DFT results

With r²SCAN+rVV10, we obtain for LiSrCuSe2 [Pnma] a V/N of 20.7 Å³/atom.
Calculations on the Rh–AlP–Ge(110) junction with 3 atomic planes of AlP with r²SCAN yield an n-type Schottky barrier height of 0.952 eV.
Calculations on the (100) surface plane of tetragonal Rh₃P₂ [#115] with r2SCAN yield a workfunction of 4.63 eV.
With PBEsol, we obtain for the (111) surface of copper after addition of 2 Si and 2 H (geometry 203104) an energy relative to the starting structure of -1.20 eV.